Calculated properties

Q: What does r2SCAN+rVV10 give for monoclinic In₂MoO₄(TeO₃)₂ in P2₁/c, #14?
A: The electron mass (at 7° from c) is 0.95 m_e, the electron mass (along b) is 1.2 m_e and the electron mass (at 7° from the normal to the bc plane) is 10 m_e.

Q: What does r2SCAN+U give for monoclinic BaCaCrF₇ in P2₁/c, #14?
A: The electron mass (along a) is 6.9 m_e, the electron mass (along b) is 14 m_e and the electron mass (normal to the ab plane) is 20 m_e.

Task: estimate the DFT (r2SCAN) result for orthorhombic CaCl₂ in Pbca, #61.
Answer: electron mass (along b) 1.7 m_e, electron mass (along c) 1.9 m_e and electron mass (along a) 6.7 m_e

Task: estimate the r2SCAN+U+rVV10 result for monoclinic CdMn₅Br₁₂ in C2/m, #12.
Answer: electron mass (along b) 1.2 m_e, electron mass (along a) 1.2 m_e and electron mass (normal to the ab plane) 22 m_e

Q: What does r2SCAN+rVV10 give for monoclinic C₁₂H₁₆N₄O₆S in P2₁, #4?
A: The electron mass (at 5° from [10−1]) is 1.4 m_e and the electron mass (at 14° from [101]) is 25 m_e.

Q: What does DFT (r2SCAN) give for orthorhombic CsK₂PuO₅ in Immm, #71?
A: The electron mass (along a) is 2.1 m_e and the electron mass (along b) is 14 m_e.

Task: estimate the DFT (r2SCAN) result for orthorhombic Fr₂AgF₄ in Cmce, #64.
Answer: electron mass (along c) 2.0 m_e, electron mass (along b) 2.0 m_e and electron mass (along a) 31 m_e

Task: estimate the DFT (r2SCAN) result for monoclinic Rb₂Sr₂TeO₆ in C2/m, #12.
Answer: electron mass (at 15° from [101]) 0.46 m_e, electron mass (along b) 0.50 m_e and electron mass (at 9° from [10−1]) 0.56 m_e

Task: estimate the r2SCAN+rVV10 result for rhombohedral Ba₂AsAt in R-3m, #166.
Answer: electron mass (in the ab plane) 0.43 m_e and electron mass (along c) 0.48 m_e

Q: What does DFT (r2SCAN) give for Cs3Mo2O6F3 in P63/mmc?
A: The electron mass (in the ab plane) is 38 m_e and the electron mass (along c) is 18 m_e.

Q: What does DFT (r2SCAN) give for X2-Y2SiO5 in C2/c?
A: The electron mass (at 24° from c) is 0.58 m_e, the electron mass (along b) is 0.67 m_e and the electron mass (at 24° from the normal to the bc plane) is 0.68 m_e.

Q: What does r2SCAN+rVV10 give for triclinic C₁₄H₁₈N₄O₃ in P-1, #2?
A: The electron mass (at 2° from a) is 1.9 m_e and the electron mass (at 9° from [111]) is 16 m_e.

Task: estimate the DFT (r2SCAN) result for orthorhombic BaSr₂IrO₅ in Immm, #71.
Answer: electron mass (along a) 0.52 m_e and electron mass (along b) 33 m_e

Task: estimate the DFT (r2SCAN) result for orthorhombic Rb₂Al₂O(OH)₆ in Aea2, #41.
Answer: electron mass (along b) 0.46 m_e, electron mass (along a) 0.47 m_e and electron mass (along c) 0.47 m_e

Task: estimate the r2SCAN+rVV10 result for RbAtBr4 in C2/c.
Answer: electron mass (at 3° from the normal to the bc plane) 1.5 m_e, electron mass (along b) 2.0 m_e and electron mass (at 3° from c) 3.4 m_e

Q: What does DFT (r2SCAN) give for triclinic Pr₂MoTe₄O₁₄ in P-1, #2?
A: The electron mass (at 7° from the normal to the bc plane) is 1.2 m_e, the electron mass (at 18° from [01−1]) is 2.0 m_e and the electron mass (at 18° from [011]) is 6.2 m_e.